Computed values

Cu<sub>4</sub>Ca<sub>2</sub>SiAs<sub>3</sub> in P-4m2 by DFT-PBEsol → density of states within about 0.4 eV of the Fermi energy 0.275 states/eV per atom
Ag<sub>9</sub>Cu intermetallic in P4/m by EAM (force field) → cell volume per atom 16.6 Å3/atom
Y<sub>4</sub>ScAu<sub>5</sub> intermetallic in P4/mmm, (110) surface, d<sub>slab</sub> = 9.9 Å by DFT (r2SCAN) → surface formation energy 1.09 J/m²
ZnBeSi<sub>2</sub>P<sub>4</sub> in I-4 by hybrid DFT (HSE06) → theoretical largest gap near E<sub>F</sub> 1.990 eV, theoretical E<sub>LUMO</sub> − E<sub>HOMO</sub> 1.990 eV